Computed values

r2SCAN run on Ir (Fm-3m, cubic), decohesion at a (111) layer of cadmium atoms substituting for iridium, 3.91 Cd per nm² or 1 per 4 primitive cells of the plane, neutral cell, cut between atomic planes 2.22 Å apart, with Cd in the crystal before cleaving finished: partial charge on cadmium from Bader analysis = 0.68 e, d_min(Cd-Ir) = 2.718 Å, length increase ΔL perpendicular to the sheet = 0.10 Å
r2SCAN run on Mo2C (Pbcn, orthorhombic), cadmium incorporated on the carbon sublattice (CdC) finished: partial charge on cadmium from Bader analysis = -0.26 e, Cd magnetic moment = 0 μB, Ω_rel = 16.2 Å3, d_min(Cd-Mo) = 2.46 Å, d_min(Cd-C) = 2.75 Å